When NaSr3TaS6 (R-3c) is calculated with r2SCAN meta-GGA, the minimum tantalum–sulfur bond distance d_min is 2.46 Å, the minimum sodium–sulfur bond distance d_min is 2.85 Å and the minimum strontium–sulfur bond distance d_min is 3.04 Å.